First-principles data

low-density amorphous structure of InGaZnO4 at 5.24 grams per cubic centimetre, O atom (bonded to 1 Ga and 2 Zn; 3.34 Å from the defect) at an O vacancy holding two H (charge +2; as one H on metal and a hydroxyl; the missing O was bonded to 2 Ga and 2 Zn; nearest metals Ga at 1.8 Å, Ga at 1.9 Å, Zn at 2.6 Å, Zn at 3.4 Å and Zn at 3.6 Å) | DFT-r2SCAN (remark: such values missed their lab check; a learned potential made the glass; includes a lasting rearrangement of the glass) | quadrupole coupling C_Q of ¹⁷O: -3.31 MHz | field-gradient asymmetry η: 0.89